DFT results

slab model of the orthorhombic Pbcn HfO<sub>2</sub> (110) surface (free-standing, 2 cation layers), indexing cell: 4.9 × 5.7 × 5.2 Å, adsorbates: none by r2SCAN+rVV10 (remark: not checked against measurements) => cation layer 1–2 spacing (surface layer = 1, avg. of both sides) 3.679 angstrom